| Formula | Symmetry | System | Theory | Remark | Result |
|---|---|---|---|---|---|
| ScVTe2 | P-3m1, no. 164 | - | r2SCAN+rVV10 | - | formation energy from the elements -1.0 eV atom⁻¹ |
| NiOs2O6 | P42/mnm | - | r2SCAN+U | - | magnetisation μ₀M with spins free to rotate 0.16 T; stabilization energy of the lowest collinear or noncollinear state relative to the ferromagnet 45 meV per magnetic atom |
| ThTe2 | P-3m1 | - | r2SCAN+rVV10 | - | mean atomic volume 40 Å^3/atom |
| CaNbO3 | Pnma, no. 62 | double counting: following, bands: r2scan, kelvin: 600 | r2SCAN+DMFT at 600 K, paramagnetic | - | Eg (DMFT, paramagnetic) 0.0 eV; DMFT quasiparticle mass enhancement m*/mb 1.35; linear specific-heat coefficient γ (DMFT, per f.u.) 7.1 mJ/(mol K²); largest long-lived local moment along one axis in paramagnetic DMFT 0.26 μB; largest unscreened (instantaneous) local moment along one axis within DMFT 1.48 μB |
| AlVN2 | P63/mmc | (20-21) surface | r2SCAN | may be polar | surface energy γ 2.7 J/m2 |
| NiGa2ZrN4 | P31m, no. 157 | - | r2SCAN | - | net magnetization 0.0 μB/atom |
| Nb2OTe2 | P21/m, no. 11 | - | PET-MAD, harmonic, on a structure that the potential relaxed and DFT didn't | - | MLIP-predicted lowest ω_opt(Γ) (< 0 if imaginary) 15 cm^-1; ML-potential frequency of the top Gamma-point phonon excluding the LO shift 811 cm^-1; MLIP-predicted frequency of the softest cell-doubling mode (negative for an unstable mode) 7 cm^-1; frequency of the most unstable phonon mode with a machine-learned interatomic potential (negative, or 0 if all modes are stable) 0 cm^-1; maximum phonon frequency (machine-learning potential) 811 cm^-1; MLIP-predicted mean phonon wavenumber 205 cm^-1 |
| Pd6S | P-31c | (11-23) surface | r2SCAN | - | surface energy γ 1.3 J/m2 |
| SnMoO5 | P21, no. 4 | - | r2SCAN+rVV10 | - | mass density 5.88 g/cc; decomposition energy (negative if stable) 38 meV/atom; E_coh per atom 5.38 eV atom⁻¹ |
| SrAcFe3O7 | P21, no. 4 | - | r2SCAN | - | mean atomic volume 15 Å^3/atom |
| Pt2IrO6 | Pnnm, no. 58 | - | r2SCAN | the magnetic order is undecided | net magnetization 0.1 μB/atom |
| Li2LaV2O6 | P4/mmm, no. 123 | - | r2SCAN | - | largest atomic magnetic moment 1.09 μB; magnetization 0.00 T; magnitude of the spin polarization at the Fermi level 0.00 %; min(E_non-FM) − EFM -40 meV per magnetic atom |
| LiBaInP2 | Pmc21, no. 26 | - | HSEsol | - | mean atomic volume 23 Å^3/atom |
| Zn2RhO4 | Imma | - | r2SCAN | - | net magnetization 0.1 μB/atom |
| CaPtW3O12 | R-3, no. 148 | - | HSE06 | - | theoretical minimum direct band gap 3.86 eV; theoretical fundamental gap including spin–orbit effects 3.66 eV |
| Sr3Ti2VN6 | P4/nmm, no. 129 | - | r2SCAN | - | shear modulus of elasticity 51 GPa; elastic modulus (E) 136 GPa |